DFT results

* Sn2SO, sheet, -1% biaxial strain in its plane: PBE+D3(BJ) (remark: doubtful) ionization energy 4.92 eV
* Mo2SeS3, atomically thin sheet, in-plane strain: +1.6%, biaxial: HSE03 (remark: doubtful) ionization energy 5.88 eV
* CoO2, sheet, +3.2% uniaxial strain in its plane, at right angles to a shortest lattice vector, other dimensions held: DFT (r2SCAN) ionization energy 8.11 eV
* SnGeSSe, atomically thin sheet, +1% uniaxial strain along the shortest lattice vector: WC ionization energy 4.72 eV
* tungsten molybdenum telluride (WMoTe4), atomically thin sheet, in-plane strain: -1.6%, biaxial: DFT (r2SCAN) ionization energy 4.89 eV
* ScSb3Se3Te3, sheet: DFT (LDA) (remark: doubtful) ionization energy 5.28 eV
* tungsten molybdenum sulfide (WMoS4), atomically thin sheet, uniaxially strained in-plane by +3%, normal to a shortest lattice vector, remaining dimensions unchanged: HSE03 ionization energy 6.12 eV
* Bi2SeTe2, atomically thin sheet: DFT (r2SCAN) ionization energy 5.60 eV
* GeSb2Se2Te2, atomically thin sheet, uniaxial ΔL/L_0 = +2% along the in-plane direction orthogonal to a shortest lattice vector: HSE06@PBE (remark: doubtful) ionization energy 4.73 eV
* indium aluminum gallium selenide (In3Al2GaSe6), atomically thin sheet, constrained to the In3Al2GaS6 lattice: DFT-PBEsol (remark: doubtful) ionization energy 5.53 eV
* BiPTa2O4S4, atomically thin sheet: DFT-PBEsol (remark: doubtful) ionization energy 6.30 eV
* Hf2S3Se, atomically thin sheet, uniaxial ΔL/L_0 = +1.5% along the in-plane direction orthogonal to a shortest lattice vector: RPBE ionization energy 6.05 eV
* Sb2STe2, atomically thin sheet: DFT-PBEsol (remark: doubtful) ionization energy 5.72 eV
* indium aluminum gallium selenide (InAl2GaSe6), atomically thin sheet, in-plane strain: +3.6%, biaxial: optB88-vdW (remark: doubtful) ionization energy 6.25 eV
* Sn2HfS5Se, atomically thin sheet, in-plane strain: +0.75%, biaxial: optB88-vdW (remark: doubtful) ionization energy 6.87 eV
* hafnium zirconium selenide (Hf3ZrSe8), atomically thin sheet, ε = +6% along the shortest lattice translation, zero transverse strain: DFT (r2SCAN) ionization energy 6.04 eV
* BiCl3, sheet: DFT (LDA) ionization energy 7.83 eV
* indium gallium sulfide (InGaS2), atomically thin sheet, constrained to the InGaSe2 lattice: DFT-PBEsol (remark: doubtful) ionization energy 6.06 eV
* PbMnCl2I2, sheet, +4.8% biaxial strain in its plane: revPBE ionization energy 5.88 eV
* BiSbTe3, sheet: DFT-PBEsol ionization energy 5.14 eV
* platinum palladium sulfide (PtPdS4), atomically thin sheet, in-plane strain: +3%, biaxial: PBE0@PBE ionization energy 7.06 eV
* lead titanium bromide (PbTiBr6), atomically thin sheet, ε = +3.2% along the shortest lattice translation, zero transverse strain: hybrid DFT (HSE06) ionization energy 7.25 eV
* Zr2SnPtS8, sheet, on the lattice of Zr2SnPtSe8: PW91 ionization energy 6.51 eV
* tin platinum sulfide (SnPtS4), atomically thin sheet: DFT-PBE ionization energy 6.11 eV
* NiPO3, atomically thin sheet, constrained to the TiPO3 lattice: hybrid DFT (HSE06) ionization energy 8.45 eV
* WTeSe, atomically thin sheet: DFT-PBE ionization energy 4.81 eV
* InBiSb2Te6, atomically thin sheet: DFT (LDA) (remark: doubtful) ionization energy 5.16 eV
* Zn2NBr, atomically thin sheet, in-plane strain: +2%, biaxial: DFT (LDA) (remark: doubtful) ionization energy 4.36 eV
* vanadium(III) oxybromide (VOBr), atomically thin sheet: DFT (r2SCAN) ionization energy 5.56 eV
* zinc oxide (ZnO), atomically thin sheet: revPBE ionization energy 3.78 eV
* gallium triiodide (GaI3), atomically thin sheet: DFT (r2SCAN) ionization energy 6.43 eV
* Ge2SSe, atomically thin sheet: DFT-PBEsol ionization energy 4.38 eV